Simulation summary

Crystal & Space group & Case & Theory & Remark & Defect formation energy [eV] \\
\hline
Ca2Mg6Y & P6/mmm & neutral Mg vacancy, 27-atom cell, from the pure elements & SevenNet-l3i5 (machine-learned potential) & - & 0.77 \\
TaSn2Se6 & - & neutral Se-on-Sn antisite in a sheet, 27-atom cell, from the pure elements & r2SCAN+SOC & doubtful: it includes the strain energy of another functional's geometry & 2.00 \\
BaCrO6Se & C2 & neutral O monovacancy (site 3 of 3), 27-atom cell, μi = μi(pure element) & MS0 & doubtful: it includes the strain energy of another functional's geometry & 2.20 \\
AlMg3Sr4 & P4/mmm & neutral Sr monovacancy (8-fold site), 32-atom cell, μi = μi(pure element) & r²SCAN & - & 1.43 \\
CuLaSrTe3 & P-1 & neutral Sr monovacancy, 36-atom cell, μi = μi(pure element) & PBEsol & - & 4.49 \\
H4KMgRb & I4mm & neutral Rb on the K site, 63-atom cell, μi = μi(pure element) & GAM & - & 0.08 \\
Co2Sn4Zn & R-3m & neutral Zn on the Co site, 28-atom cell, μi = μi(pure element) & HSE06 & doubtful: it includes the strain energy of another functional's geometry & -0.04 \\
CrPt6Cu & Fm-3m & neutral Cu vacancy, 32-atom cell, from the pure elements & PET-OMat-S (machine-learned potential) & - & 0.92 \\
GeSi2Sn3 & Cm & neutral Sn monovacancy (site 3 of 6), 36-atom cell, μi = μi(pure element) & optB88-vdW & doubtful: it includes the strain energy of another functional's geometry & 1.20 \\
ordered CdS0.25Se0.75 & Pm & neutral Se monovacancy (site 2 of 6), 32-atom cell, μi = μi(pure element) & LDA & doubtful: it includes the strain energy of another functional's geometry & 3.03 \\
CuHfRh2 & P4/mmm & neutral Hf on the Cu site, 32-atom cell, μi = μi(pure element) & rMS-RPBEl & doubtful: it includes the strain energy of another functional's geometry & -1.24 \\
As2CoLa & P4/nmm & neutral Co monovacancy, 32-atom cell, μi = μi(pure element) & r²SCAN & doubtful & 0.31 \\
vacancy-ordered double perovskite potassium hexachlorotitanate & - & neutral Cl monovacancy, 36-atom cell, μi = μi(pure element) & PBEsol & - & 1.99 \\
InNb6Ta & Pm-3 & neutral N interstitial defect, 32-atom cell, μi = μi(pure element) & r2SCAN+D3(BJ)-ATM & doubtful: it includes the strain energy of another functional's geometry & -1.53 \\
SiY2Zn5 & P2_1/m & neutral O interstitial defect, 32-atom cell, μi = μi(pure element) & HSE06 & doubtful: it includes the strain energy of another functional's geometry & -3.21 \\
Fe7Ni & I4/mmm & neutral Fe monovacancy (site 1 of 3), in the iron-rich limit, using a cell of 32 atoms & r²SCAN & - & 1.58 \\
PPb3Zr5 & P6_3/mcm & neutral P monovacancy, 36-atom cell, μi = μi(pure element) & r²SCAN & - & 2.51 \\
C2CuRb & P4_2/mmc & neutral Rb self-interstitial, 32-atom cell, μi = μi(pure element) & r2SCAN+D3(BJ)-ATM & - & 0.08 \\
ZnIn2GeO6 & R3 & neutral He interstitial, 40-atom cell, from the pure elements & r²SCAN & - & 1.32 \\
BrLa5Sb3 & P6_3/mcm & neutral H interstitial defect, 36-atom cell, μi = μi(pure element) & SevenNet-0 (machine-learned potential) & - & -0.56 \\
CGe9 & Cm & neutral Ge self-interstitial, in the germanium-rich limit, using a cell of 30 atoms & PBEsol & - & 1.50 \\
V2AlN & P63/mmc & neutral Al vacancy, 32-atom cell, from the pure elements & PET-MAD-S 1.6 (machine-learned potential) & - & 2.91 \\
Br5ClCs2Ir & I4mm & neutral Cl on the Br site (site 2 of 2), 36-atom cell, μi = μi(pure element) & r²SCAN & doubtful: the cells may be in different spin or electronic states, so their differences needn't come from the stated change & -0.35 \\
In3Ga4AlSb8 & Cm & neutral Al-on-Ga antisite (site 3 of 4), 48-atom cell, from the pure elements & PBEsol & - & -0.01 \\